DFT results

According to r2SCAN, an isolated Te impurity in Sr2IrO4 (distrontium iridium tetroxide) (I41/acd) (remark: it replaces Ir) has a dissolution enthalpy under solute-saturated conditions of 1.81 eV and a volume change of 6.5 Å³ per solute atom. At the r2SCAN level, an isolated Sb impurity in Zr2Cu (I4/mmm) (remark: it replaces Cu) shows a dissolution enthalpy under solute-saturated conditions of 1.30 eV and a volume change of 13.6 Å³ per solute atom. At the r2SCAN level, an isolated Mo impurity in IrPdB (Fdd2) (remark: it replaces Pd) shows a dissolution enthalpy under solute-saturated conditions of 0.96 eV, a volume change of 0.8 Å³ per solute atom and a magnetic moment of the solute atom of 0.8 Bohr magnetons. According to r2SCAN, an isolated Co impurity in YB12 (yttrium dodecaboride) (Fm-3m) (remark: it replaces Y) has a dissolution enthalpy under solute-saturated conditions of 3.06 eV, a volume change of -2.7 Å³ per solute atom and a magnetic moment of the solute atom of 1.6 Bohr magnetons.